First-principles data

compound	case	theory	remark	result
surface reaction Al(CH₃)₃(a) → Al(CH₃)₂(a) + CH₃(a) on Al-terminated Al₃Ta(110) with I preadsorbed at 5.7 atoms nm⁻²	slab cell with a surface area of 1.4 nm²	RPBE//rev-vdW-DF2	the layer rearranges into a higher form than its reference, and a lower one may exist; it may split as it lands; only an estimate, as no saddle converged; the reactant is unbound in this method, so this means little	barrier height from the adsorbed reactant to the transition state 0.19 eV
CH₃CH₂CH₂CH₂* → CH₃CH₂CH₂CH* + H* step on a η2-CuAl(001) slab with Al/Cu termination, Miller indices referred to axes b < c < a	-	RPBE//rev-vdW-DF2	the barrier may be too low, as DFT didn't follow the whole path	barrier height from the adsorbed reactant to the transition state 1.97 eV
SiHCl₃* → SiCl₃* + H* on Ni/Si-terminated NiSi(111) with 2.6 preadsorbed PF₃ per nm²	slab cell with a surface area of 1.16 nm²	r2SCAN+rVV10//rev-vdW-DF2	the same calculation in rev-vdW-DF2 missed its lab check on clean surfaces' barriers	barrier height from the adsorbed reactant to the transition state 0.81 eV; TS energy vs. gas-phase reactant 0.41 eV; change in transition-state energy from the clean surface, with both energies relative to the gas 0.56 eV
reaction Mo(PhEt)2* → Mo(cyclo[C(CHCH3)CHCHCHCHCH])(PhEt)* + H* on Mo(110) precovered with 9.1 CO per nm²	1.75 nm² cell, PhEt: ethylbenzene	r2SCAN+rVV10//rev-vdW-DF2	the same calculation in rev-vdW-DF2 missed its lab check on clean surfaces' barriers; includes a transfer of charge that depends on the cell, and is probably overstated	barrier height from the adsorbed reactant to the transition state 0.61 eV